Task: estimate the HSE06 on r2SCAN geometries result for an O atom (bonded to 1 In, 2 Ga and 1 Zn at 1.90 to 2.20 Å) in non-crystalline InGaZnO₄ (defect-free, quenched sample 4) (remark: such values missed their lab check; a learned potential made the glass).
Answer: nuclear quadrupole coupling constant C_Q of ¹⁷O -2.49 MHz